First-principles data

C6H4CaN2O5 (space group P21/c) by r2SCAN+rVV10 -> E_hull 193 meV per atom, cohesion energy 5.41 eV per atom, ρ_calc 1.95 g/cm3
C2 Na1 O6 Rh1 (space group R-3, rhombohedral) by DFT-r2SCAN -> density of states effective mass for electrons 19 m_e, N_c at 300 K 2e+21 cm^-3, energy separation to the next conduction band 0.14 eV, m_h* 7.0 m_e, valence-band density-of-states effective mass 16 m_e, valence band effective density of states N_v at 300 K 1.6e+21 cm^-3
Ag2 Ba1 In2 (space group C2/c, monoclinic) by DFT-r2SCAN -> DOS at E_F 0.55 per eV per atom
In7 La3 Ni4 (space group C2/m, monoclinic) by DFT-r2SCAN -> shortest Ni–In bond length 2.61 Å, shortest La–Ni bond length 3.09 Å